First-principles data

Al₃B₂P₅ in R3m, rhombohedral, neutral B self-interstitial, 30-atom supercell | vdW-DF-C09 (remark: doubtful) | net μ_spin per cell 0.351 μB | largest on-site spin moment 0.075 μB
moissanite-6H (silicon carbide), Cd substituting for Si (site 3 of 3), 1 of 24 replaced | r2SCAN+D3(BJ) (remark: doubtful: the moment doesn't fit the electron count, so bands are partly filled on this k-mesh) | net μ_spin per cell 0.875 μB | largest on-site spin moment 0.161 μB
ordered In₀.₈₇₅Ga₀.₁₂₅P₀.₁₂₅As₀.₈₇₅ in P1, triclinic, neutral missing In atom (site 3 of 7), 32-atom supercell | MS-PBEl (remark: doubtful: the moment doesn't fit the electron count, so bands are partly filled on this k-mesh) | net μ_spin per cell 0.894 μB | largest on-site spin moment 0.196 μB
ordered Cs₀.₅Rb₁.₅ZnSn in Pm, monoclinic, Li substituting for Zn, 1 of 8 replaced | PBEsol (remark: doubtful: the moment doesn't fit the electron count, so bands are partly filled on this k-mesh) | net μ_spin per cell 0.530 μB | largest on-site spin moment 0.057 μB
Rb₂PdO₂ in Cmc2₁, orthorhombic, Ba substituting for Rb (4-fold site), 1 of 12 replaced | SCAN | net μ_spin per cell 1 μB | largest on-site spin moment 0.350 μB
Pt₇Cu₂ in P3̄1m, trigonal, Ni substituting for Cu, 1 of 6 replaced | PBEsol (remark: doubtful) | net μ_spin per cell 1.427 μB
RbLiTeCl6 in P312, neutral Cl vacancy, 27-atom cell | PBEsol+SOC | net μ_spin per cell 0.985 μB | largest on-site spin moment 0.354 μB | max. abs. orbital moment on a single atom 0.029 μB
K₂ZnSi₂O₆ in C222₁, orthorhombic, P substituting for O (site 4 of 4), 1 of 24 replaced | r2SCAN | net μ_spin per cell 1 μB | largest on-site spin moment 0.410 μB
CuBC₄N₄ (copper(I) tetracyanoborate) in P4̄3m, cubic, Cd substituting for Cu, 1 of 4 replaced | r2SCAN+D3(BJ)-ATM | net μ_spin per cell 1 μB | largest on-site spin moment 0.027 μB
Cs₃CuF₆ in P1̄, triclinic, neutral missing Cs atom (8-fold site), 30-atom supercell | PBEsol | net μ_spin per cell 5 μB | largest on-site spin moment 0.946 μB
ordered K₁.₅Na₀.₅MoO₄ in P3̄m1, trigonal, neutral F in an interstitial position, 42-atom supercell | r2SCAN+rVV10 | net μ_spin per cell 1 μB | largest on-site spin moment 0.423 μB
HfV₂MoO₁₀ in Pmn2₁, orthorhombic, Sn substituting for vanadium (site 2 of 2), 1 of 4 replaced | PBEsol+SOC | net μ_spin per cell 1.003 μB | largest on-site spin moment 0.449 μB | max. abs. orbital moment on a single atom 0.002 μB
Y2Sc4InN7 in C2/m, neutral Sc vacancy (site 1 of 2), 42-atom cell | AM05 | net μ_spin per cell 0.976 μB | largest on-site spin moment 0.082 μB
CsReF₆ in R3̄, rhombohedral, Br substituting for F, 1 of 18 replaced | mBEEF | net μ_spin per cell 6 μB | largest on-site spin moment 1.628 μB
Ag₃TeSe₃Br in R3m, rhombohedral, As substituting for Se, 1 of 12 replaced | PBEsol (remark: doubtful: the moment doesn't fit the electron count, so bands are partly filled on this k-mesh) | net μ_spin per cell 0.751 μB | largest on-site spin moment 0.208 μB
ordered W₀.₂₅Mo₀.₇₅S₀.₂₅Se₁.₇₅ in P3m1, trigonal, Bi substituting for Mo (site 1 of 3), 1 of 12 replaced | r2SCAN+rVV10 (remark: doubtful: the moment doesn't fit the electron count, so bands are partly filled on this k-mesh) | net μ_spin per cell 1.78 μB | largest on-site spin moment 0.272 μB
rock-salt scandium nitride in Fm3̄m, cubic, Ru substituting for Sc, 1 of 16 replaced | r2SCAN+D3(BJ) | net μ_spin per cell 1 μB | largest on-site spin moment 0.613 μB
monoclinic lanthanum tantalate in P2₁/c, monoclinic, Cd substituting for La, 1 of 4 replaced | mBJ | net μ_spin per cell 1 μB | largest on-site spin moment 0.646 μB
InGaSeTe in R3m, neutral Ga vacancy (next to 1 In and 3 Se), 32-atom cell | rev-vdW-DF2 (remark: doubtful: the moment doesn't fit the electron count, so bands are partly filled on this k-mesh) | net μ_spin per cell 0.867 μB | largest on-site spin moment 0.065 μB
LiZnCl₃ in Cmc2₁, orthorhombic, Cu substituting for Zn, 1 of 6 replaced | PBEsol+D3(BJ) | net μ_spin per cell 1 μB | largest on-site spin moment 0.472 μB
Sr₂AlO₃H in I4mm, tetragonal, neutral missing Sr atom (next to 4 H and 5 O), 35-atom supercell | r2SCAN | net μ_spin per cell 2 μB | largest on-site spin moment 0.216 μB
ordered CdS₀.₁Se₀.₅Te₀.₄ in P1, triclinic, As substituting for Te (site 1 of 4), 1 of 8 replaced | r2SCAN (remark: doubtful: the moment doesn't fit the electron count, so bands are partly filled on this k-mesh) | net μ_spin per cell 0.556 μB | largest on-site spin moment 0.160 μB
β-gallium(II) sulfide, Cd substituting for Ga, 1 of 16 replaced | rVV10 (remark: doubtful: the moment doesn't fit the electron count, so bands are partly filled on this k-mesh) | net μ_spin per cell 0.535 μB | largest on-site spin moment 0.049 μB
LiLa₂FeO₆ in R3̄, rhombohedral, Sc substituting for Fe, 1 of 4 replaced | vdW-DF-cx (remark: not the ground state) | net μ_spin per cell 7.092 μB | largest on-site spin moment 2.299 μB